formula & system & theory & remark & ¹⁷⁷Hf isotropic hyperfine parameter a_iso [MHz] & ¹⁷⁷Hf anisotropic hyperfine parameter b (A∥ = a + 2b) [MHz] \\
\hline
ferroelectric orthorhombic hafnium dioxide & nearest-neighbor Sc_Hf–Ta_Hf pair, charge -1, spin 1/2, about C1 symmetry, nucleus: Hf with 7 O at 2.04 to 2.23 Å, 3.45 Å from the atom with the most spin & PBEsol on HSE06 geometries & hardly checked against measurements for such a metal; the electron may be partly the host's own; the isotropic part lacks core polarization & 20.7 & -0.44 \\